compound  symmetry  method  remark  energy of mixing from Sn3GeTe4 and Sn3GeSe4 in the P4/mmm structure [meV/atom]
tetragonal Ge2Se5Sn6Te3  No. 139  r²SCAN+SOC  doubtful: it includes the strain energy of another functional's geometry  13.43
tetragonal Ge2Se7Sn6Te  No. 139  LDA  doubtful: it includes the strain energy of another functional's geometry  -1.433